Computed values

r2SCAN run on AgAlSe4Zn2 [I-42m], (100) facet, 8.6-Å-thick slab finished: specific surface energy = 0.7 J/m²
PBEsol run on Ca2Pd2Cu [Immm] finished: bulk elastic modulus = 75 GPa
PET-OMat-S (machine-learned potential) run on ε1-tricopper germanide finished: V/N = 13 A^3/atom
r2SCAN run on F6Na2Th [P321], Cl_F (3-fold site), 1 of 18 replaced finished: energy of substitution = 2.3 eV
PBEsol run on Se3Ta2 [P21/m], (110) facet, 5.9-Å-thick slab finished: work function Φ = 4.4 eV
GAM run on ordered Hg0.25Zn0.75Te [Pm] finished: calculated largest energy gap near the Fermi level = 0.711 eV, calculated occupied-unoccupied gap = 0.711 eV
rVV10 run on AuF2 (gold(II) fluoride) [Cmce], Cu_Au, 1 of 8 replaced finished: electronic DOS in a window of about ±0.4 eV centered on the Fermi energy = 0.299 states/eV per atom, total spin magnetic moment of the cell = 0.000 μB, maximum site-projected spin moment = 0.521 μB
SCAN run on In4Al3P6As [P1] finished: calculated largest energy gap near the Fermi level = 1.556 eV, calculated occupied-unoccupied gap = 1.556 eV
vdW-DF-C09 run on Bi2CsPtRb [Cmcm] (remark: doubtful) finished: harmonic average of the effective mass of holes over crystal directions = 0.938 m_e
r2SCAN run on alpha-yttrium dicarbide, Hf_Y, 1 of 8 replaced finished: cell length a = 3.632 Å, lattice parameter c = 6.137 Å, ⟨dNN⟩ (dopant site, 10-fold coordination) = 2.512 Å, volumetric strain based on volume per atom = -3.118 %
HSE06 run on ScZrN2 [P4/mmm], (110) surface, 4.5 Å film (remark: doubtful) finished: work function Φ = 2.0 eV
DD-r²SCANH run on GaAl7As8 [Amm2], neutral As-on-Al antisite (site 1 of 4), 64-atom cell (remark: doubtful) finished: calculated largest energy gap near the Fermi level = 1.137 eV